DFT results

initially clean W(110) surface with Cl at a coverage of 1.2 × 10¹⁴ cm⁻², recoil ejection of Cl from the surface, kick along the outward normal to the Cl atom, which has 3 Cl-W bonds to the surface and is outermost, 0.85 nm² cell at 0 K by r2SCAN meta-GGA -> mean length of its Cl-W bonds to the surface (before the kick) 2.56 Å, initial Bader charge of the Cl recoil atom -0.60 e, average QTAIM charge of the W atoms directly bonded to it before the impulse 0.10 e